Simulation summary

Task: estimate the HSE result for wurtzite AlN alloyed with Y at 8.33% of the cation sites (zero stress, one Al44Y4N48 special quasirandom structure (SQS)) (remark: the same calculation in r2SCAN+rVV10 missed its lab check).
Answer: electromechanical coupling kt² 9.3 %

Task: estimate the r²SCAN+rVV10 result for wurtzite Ga0.75Sc0.25N alloyed with B at 2.08% of the cation sites (zero stress, one Ga35Sc12BN48 special quasirandom structure (SQS)) (remark: not checked against measurements).
Answer: electromechanical coupling kt² 7.2 %

Q: What does GGA-PBEsol give for wurtzite AlN alloyed with B at 4.17% of the cation sites ((0001) film, equibiaxial strain -3%, one SQS realization, cell contents Al46B2N48) (remark: the same calculation in r2SCAN+rVV10 missed its lab check)?
A: The electromechanical coupling kt² is 2.7 %.

Task: estimate the GGA-PBEsol result for Mg-Mo co-doped wurtzite AlN with 6.25% Mg and 2.08% Mo on the cation sites (zero stress, one Al44Mg3MoN48 special quasirandom structure (SQS)) (remark: the same calculation in r2SCAN+rVV10 missed its lab check).
Answer: electromechanical coupling kt² 9.3 %

Task: estimate the r²SCAN result for Hf-doped wurtzite Al0.75Sc0.25N with Hf on 6.25% of cation sites and charge-compensating vacancies on 2.08% of cation sites ((0001) film, equibiaxial strain -3%, one SQS realization, cell contents Al32Sc12Hf3N48) (remark: the same calculation in r2SCAN+rVV10 missed its lab check).
Answer: electromechanical coupling kt² 8.9 %

Task: estimate the r²SCAN+rVV10 result for Zn-Hf co-doped wurtzite AlN with 16.7% Zn and 16.7% Hf on the cation sites (zero stress, one Al32Zn8Hf8N48 special quasirandom structure (SQS)) (remark: this method missed its lab check).
Answer: electromechanical coupling kt² 12.8 %

Task: estimate the GGA-PBEsol result for Ca-Zr co-doped wurtzite GaN with 8.33% Ca and 8.33% Zr on the cation sites ((0001) film, equibiaxial strain -2%, one SQS realization, cell contents Ga40Ca4Zr4N48) (remark: not checked against measurements).
Answer: electromechanical coupling kt² 1.4 %

Task: estimate the r²SCAN+rVV10 result for hexagonal wurtzite AlN with a cation-site Zn fraction of 4.17% and an anion-site O fraction of 4.17% (zero stress, one Al46Zn2N46O2 special quasirandom structure (SQS)) (remark: this method missed its lab check).
Answer: electromechanical coupling kt² 6.7 %

Q: What does GGA-PBEsol give for Mg/Zr co-substituted wurtzite-type AlN with cation fractions x_Mg = 12.5% and x_Zr = 12.5% and the dopants fully segregated to every second cation plane normal to [0001] (variable-cell relaxation to zero stress, Al36Mg6Zr6N48 supercell) (remark: the same calculation in r2SCAN+rVV10 missed its lab check)?
A: The electromechanical coupling kt² is 11.5 %.

Q: What does DFT-LDA give for Mg-Hf co-doped wurtzite GaN with 25% Mg and 25% Hf on the cation sites (zero stress, one Ga24Mg12Hf12N48 special quasirandom structure (SQS)) (remark: not checked against measurements)?
A: The electromechanical coupling kt² is 25.0 %.

Q: What does DFT-LDA give for wurtzite GaN with Ca on 33.3% of the cation sites and Ta on 16.7% of the cation sites (stress-free, one quasi-random Ga24Ca16Ta8N48 cell) (remark: not checked against measurements; functionals disagree widely)?
A: The electromechanical coupling kt² is 16.5 %.

Task: estimate the GGA-PBEsol result for w-ZnO containing uncompensated V_O at 4.17% of the O sites (variable-cell relaxation to zero stress, Zn48O46 supercell) (remark: not checked against measurements).
Answer: electromechanical coupling kt² 6.7 %

Task: estimate the r²SCAN result for wurtzite Al0.83Sc0.17N alloyed with In at 2.08% of the cation sites (zero stress, one Al39Sc8InN48 special quasirandom structure (SQS)) (remark: the same calculation in r2SCAN+rVV10 missed its lab check).
Answer: electromechanical coupling kt² 10.7 %

Task: estimate the DFT-LDA result for Ca-Ti co-doped wurtzite GaN with 4.17% Ca and 4.17% Ti on the cation sites (zero stress, one Ga44Ca2Ti2N48 special quasirandom structure (SQS)) (remark: not checked against measurements).
Answer: electromechanical coupling kt² 2.2 %

Task: estimate the r²SCAN+rVV10 result for Be-Ge co-doped wurtzite AlN with 25% Be and 25% Ge on the cation sites (zero stress, one Al24Be12Ge12N48 special quasirandom structure (SQS)) (remark: this method missed its lab check).
Answer: electromechanical coupling kt² 2.4 %

Q: What does DFT-LDA give for Zn-Zr co-doped wurtzite AlN with 16.7% Zn and 16.7% Zr on the cation sites ((0001) film, equibiaxial strain +3%, one SQS realization, cell contents Al32Zn8Zr8N48) (remark: the same calculation in r2SCAN+rVV10 missed its lab check)?
A: The electromechanical coupling kt² is 26.3 %.

Q: What does r²SCAN+rVV10 give for vacancy-compensated Be-doped wurtzite Al0.75Sc0.25N (Be on 18.8% of cation sites, vacancies on 6.25% of N sites) (zero stress, one Al27Sc12Be9N45 special quasirandom structure (SQS)) (remark: this method missed its lab check)?
A: The electromechanical coupling kt² is 22.5 %.

Q: What does r²SCAN give for wurtzite GaN with Sc on 25% of the cation sites, with the dopants filling whole columns along c (stress-free, Ga36Sc12N48 cell) (remark: not checked against measurements)?
A: The electromechanical coupling kt² is 5.4 %.

Task: estimate the GGA-PBEsol result for Zn-Nb co-doped wurtzite GaN with 8.33% Zn and 4.17% Nb on the cation sites (zero stress, one Ga42Zn4Nb2N48 special quasirandom structure (SQS)) (remark: not checked against measurements).
Answer: electromechanical coupling kt² 1.8 %

Q: What does DFT-LDA give for wurtzite GaN with Li on 4.17% of the cation sites and Ti on 8.33% of the cation sites (stress-free, one quasi-random Ga42Ti4Li2N48 cell) (remark: not checked against measurements)?
A: The electromechanical coupling kt² is 2.0 %.

Q: What does r²SCAN give for Li-Si co-doped wurtzite AlN with 8.33% Li and 16.7% Si on the cation sites (zero stress, one Al36Si8Li4N48 special quasirandom structure (SQS)) (remark: the same calculation in r2SCAN+rVV10 missed its lab check)?
A: The electromechanical coupling kt² is 5.6 %.

Task: estimate the r²SCAN+rVV10 result for wurtzite GaN with In on 16.7% of the cation sites ((0001) film at -1% biaxial strain, one quasi-random Ga40In8N48 cell) (remark: not checked against measurements).
Answer: electromechanical coupling kt² 1.6 %

Task: estimate the GGA-PBEsol result for B4-type AlN with 33.3% of its cation sites occupied by Sc, columnar dopant ordering along the c axis (variable-cell relaxation to zero stress, Al32Sc16N48 supercell) (remark: the same calculation in r2SCAN+rVV10 missed its lab check).
Answer: electromechanical coupling kt² 20.9 %

Q: What does r²SCAN+rVV10 give for Ca-Si co-doped wurtzite AlN with 16.7% Ca and 16.7% Si on the cation sites ((0001) film, equibiaxial strain +2%, one SQS realization, cell contents Al32Ca8Si8N48) (remark: this method missed its lab check)?
A: The electromechanical coupling kt² is 8.0 %.

Q: What does GGA-PBEsol give for In-Gd co-doped wurtzite AlN with 12.5% In and 12.5% Gd on the cation sites (zero stress, one Al36In6Gd6N48 special quasirandom structure (SQS)) (remark: the same calculation in r2SCAN+rVV10 missed its lab check)?
A: The electromechanical coupling kt² is 8.2 %.

Q: What does r²SCAN+rVV10 give for oxygen-doped wurtzite AlN (6.25% of the anion sites) with 2.08% compensating cation vacancies (Al47N45O3 cell, film with (0001) orientation at -2% equibiaxial strain) (remark: this method missed its lab check)?
A: The electromechanical coupling kt² is 3.8 %.

Task: estimate the r²SCAN+rVV10 result for wurtzite-structure ZnO (film orientation (0001), biaxial strain ε = +2%) (remark: not checked against measurements).
Answer: electromechanical coupling kt² 14.1 %

Q: What does r²SCAN+rVV10 give for wurtzite GaN alloyed with In at 33.3% of the cation sites ((0001) film, equibiaxial strain +3%, one SQS realization, cell contents Ga32In16N48) (remark: not checked against measurements)?
A: The electromechanical coupling kt² is 6.4 %.

Q: What does r²SCAN give for wurtzite AlN with B on 12.5% of the cation sites and Gd on 12.5% of the cation sites (stress-free, one quasi-random Al36B6Gd6N48 cell) (remark: the same calculation in r2SCAN+rVV10 missed its lab check)?
A: The electromechanical coupling kt² is 7.6 %.

Task: estimate the r²SCAN result for Sr-Hf co-doped wurtzite AlN with 8.33% Sr and 8.33% Hf on the cation sites (zero stress, one Al40Sr4Hf4N48 special quasirandom structure (SQS)) (remark: the same calculation in r2SCAN+rVV10 missed its lab check).
Answer: electromechanical coupling kt² 6.3 %

Task: estimate the GGA-PBEsol result for wurtzite Al0.83Sc0.17N alloyed with Lu at 12.5% of the cation sites (zero stress, one Al34Sc8Lu6N48 special quasirandom structure (SQS)) (remark: the same calculation in r2SCAN+rVV10 missed its lab check).
Answer: electromechanical coupling kt² 19.5 %

Task: estimate the r²SCAN+rVV10 result for Mg-Ti co-doped wurtzite AlN with 8.33% Mg and 8.33% Ti on the cation sites ((0001) film, equibiaxial strain -1%, one SQS realization, cell contents Al40Mg4Ti4N48) (remark: this method missed its lab check).
Answer: electromechanical coupling kt² 7.4 %